Computed values

Within r2SCAN, calcium zirconate (space group Pbam) is found to have an average partial charge on calcium by Bader partitioning of 1.60 e, an average partial charge on zirconium by Bader partitioning of 2.65 e and an average partial charge on oxygen by Bader partitioning of -1.42 e.

Within r2SCAN, CePdIn5 (space group P4/mmm) is found to have an average partial charge on cerium by Bader partitioning of 1.22 e, an average partial charge on palladium by Bader partitioning of -0.89 e and an average partial charge on indium by Bader partitioning of -0.07 e.

Within r2SCAN, Hg3AsO4 (space group P21/c) is found to have an average partial charge on mercury by Bader partitioning of 0.63 e, an average partial charge on arsenic by Bader partitioning of 2.79 e and an average partial charge on oxygen by Bader partitioning of -1.17 e.

ordered Cs1.5Rb0.5MoO4 (space group P-3m1) was studied in r2SCAN, where its average partial charge on cesium by Bader partitioning equals 0.89 e, its average partial charge on rubidium by Bader partitioning equals 0.88 e, its average partial charge on molybdenum by Bader partitioning equals 2.65 e and its average partial charge on oxygen by Bader partitioning equals -1.11 e.

CaTiO3 (space group R-3) was studied in r2SCAN, where its average partial charge on calcium by Bader partitioning equals 1.59 e, its average partial charge on titanium by Bader partitioning equals 2.32 e and its average partial charge on oxygen by Bader partitioning equals -1.30 e.

NbRhPdPt (space group I-4m2) was studied in r2SCAN, where its average partial charge on niobium by Bader partitioning equals 1.58 e, its average partial charge on rhodium by Bader partitioning equals -0.39 e, its average partial charge on palladium by Bader partitioning equals -0.36 e and its average partial charge on platinum by Bader partitioning equals -0.82 e.

Within r2SCAN, LaNiRhSnAs (space group P4/nmm) is found to have an average partial charge on lanthanum by Bader partitioning of 1.58 e, an average partial charge on nickel by Bader partitioning of -0.11 e, an average partial charge on rhodium by Bader partitioning of -1.04 e, an average partial charge on tin by Bader partitioning of 0.29 e and an average partial charge on arsenic by Bader partitioning of -0.71 e.

C12H22O4 (space group P-1) was studied in r²SCAN+rVV10, where its average partial charge on carbon by Bader partitioning equals 0.33 e, its average partial charge on hydrogen by Bader partitioning equals 0.02 e and its average partial charge on oxygen by Bader partitioning equals -1.12 e.

LaRhPN (space group P4/nmm) was studied in r2SCAN, where its average partial charge on lanthanum by Bader partitioning equals 1.73 e, its average partial charge on rhodium by Bader partitioning equals -0.31 e, its average partial charge on phosphorus by Bader partitioning equals 0.56 e and its average partial charge on nitrogen by Bader partitioning equals -1.98 e.

Within r2SCAN, GaMg5Y6 (space group Cmmm) is found to have an average partial charge on yttrium by Bader partitioning of 1.09 e, an average partial charge on magnesium by Bader partitioning of -0.85 e and an average partial charge on gallium by Bader partitioning of -2.33 e.

AlAuPt2 (space group P4/mmm) was studied in r2SCAN, where its average partial charge on platinum by Bader partitioning equals -0.80 e, its average partial charge on gold by Bader partitioning equals -0.44 e and its average partial charge on aluminum by Bader partitioning equals 2.05 e.

Y5Si3C (space group P63/mcm) was studied in r2SCAN, where its average partial charge on yttrium by Bader partitioning equals 1.65 e, its average partial charge on silicon by Bader partitioning equals -2.05 e and its average partial charge on carbon by Bader partitioning equals -2.12 e.

Within r²SCAN+rVV10, In3CdNa3Br8 (space group R-3m) is found to have an average partial charge on sodium by Bader partitioning of 0.87 e, an average partial charge on cadmium by Bader partitioning of 1.09 e, an average partial charge on indium by Bader partitioning of 0.73 e and an average partial charge on bromine by Bader partitioning of -0.74 e.

Within r²SCAN+U, AlGaCoO4 (space group P41) is found to have an average partial charge on cobalt by Bader partitioning of 1.38 e, an average partial charge on gallium by Bader partitioning of 1.94 e, an average partial charge on aluminum by Bader partitioning of 2.59 e and an average partial charge on oxygen by Bader partitioning of -1.48 e.

Within r2SCAN, Rh2NiSr2 (space group Cmce) is found to have an average partial charge on strontium by Bader partitioning of 1.27 e, an average partial charge on nickel by Bader partitioning of -0.43 e and an average partial charge on rhodium by Bader partitioning of -1.06 e.

Within r²SCAN+rVV10, Bi5Rh3La2 (space group Cmc21) is found to have an average partial charge on lanthanum by Bader partitioning of 1.45 e, an average partial charge on rhodium by Bader partitioning of -0.81 e and an average partial charge on bismuth by Bader partitioning of -0.10 e.